DFT (PBEsol) predicts that WMoPt4 (P4/mmm) (+0.8% uniaxial strain along [001]) has a volume of 15 Å³ per atom.
DFT (PBEsol) gives tetragonal Rh1 Ti2 (I4/mmm) an electronic density of states near the Fermi level (within about 0.2 eV) of 0.468 states/eV per atom, a ⟨v_F⟩ of 4.161 10⁵ m/s, a direction-averaged Drude plasma frequency of 4.039 eV, a Drude plasma frequency for light polarized in the basal plane of 4.344 eV, a bare c-axis plasma frequency ω_p,c of 3.348 eV and an orientationally averaged ρλ figure of merit of 14.32 10⁻¹⁶ Ω m².
HSE06 hybrid DFT gives tetragonal Cs1 I1 O4 (I41/amd) a mass density of 3.848 g/cm³, a mean distance to the closest neighbouring atom of 1.995 angstrom, a cell parameter a of 6.139 angstrom and a mean separation ⟨d⟩ between iodine and its 4 closest neighbors of 1.764 angstrom. Measurements on Cs1 I1 O4 (H0_4, Pnma) find a density of 4.259 g/cm³.
DFT (PBEsol) predicts that orthorhombic Ir1 Mn1 Ni1 Sn1 (Pmmm) has a VRH Poisson's ratio of 0.309, an isotropic aggregate V_P of 4.957 km s⁻¹, a shear sound speed (polycrystalline) of 2.606 km s⁻¹ and an elastic-constant Debye temperature T_D of 357.6 K.
HISS predicts that tetragonal Cu4 Si1 (I4/m) (+1.5% strain applied along the [001] axis) has an electronic density of states near the Fermi level (within about 0.2 eV) of 0.172 states/eV per atom, a strain energy of 1.080 meV atom⁻¹ and a uniaxial stress (+ tensile, − compressive) of 1.891 GPa.
BEEF-vdW predicts that BaSr3SbBr5 (Imm2) (-2.4% biaxial strain in the (010) plane) has a volume of 38 Å³ per atom.
MACE-MPA-0 (machine-learned potential) predicts that tetragonal Cu2 Ni1 Pt1 (P4/mmm) has a volume of 13 Å³ per atom.
HSE06 hybrid DFT predicts that cubic Ag3 O4 Sb1 (P-43n) (uniaxial [110] strain of +2%, laterally clamped) (remark: doubtful) has a calculated E_g^dir of 0.892 eV.
DFT-LDA predicts that IrCu3 (I4/mmm) (remark: doubtful: it includes the strain energy of another functional's geometry) has a heat of formation of 0.2 eV atom⁻¹.
HSE06 hybrid DFT gives Be2SSe (P-4m2) (+2% biaxial strain in the (100) plane, other dimensions held) a calculated E_g of 3.4 eV.
r2SCAN meta-GGA predicts that monoclinic Al1 As4 Ga1 In1 V1 (Pm) has a mass density of 4.791 g/cm³, a mean distance to the closest neighbouring atom of 2.481 angstrom, a cell parameter a of 7.031 angstrom, a cell parameter along the b axis of 4.101 angstrom, a lattice parameter c of 7.137 angstrom and an interaxial angle β in the conventional cell of 108.8 deg.
r2SCAN meta-GGA predicts that hexagonal ordered RbAgSe0.5Te0.5 (P-6m2) has a volume of 32 Å³ per atom.